DFT results

MACE-MPA-0 (machine-learned potential) predicts that an arsenopyrite-type FeAsSe(010) slab (8.7 Å thick layer) has a surface energy of 0.93 J/m2.
r2SCAN+D3(BJ) gives trigonal RhCu2Al3 (P-3m1, No. 164) an average DOS within approximately ±0.4 eV of the Fermi level of 0.237 states/eV per atom.